{"formula": "Sn7Sb2Te2", "sg": "R-3m, #166", "xc": "PBEsol", "crystal density [g/cm^3]": 6.64, "E_hull (compound itself excluded from the hull) [meV atom⁻¹]": 22, "density of states at the Fermi energy [per eV per atom]": 0.19}